Computed values

formula & space group & system & functional & surface energy per unit area [J m-2] \\
\hline
Sc2AlN3 & P-3m1 & (10-10) surface, 5.4 Å film & PBE & 2.4 \\
rhombohedral HfZrC$_2$(11$\bar{2}$0) surface & R$\bar{3}$m, #166 & 9.8 Å thick film & PBEsol & 3.7 \\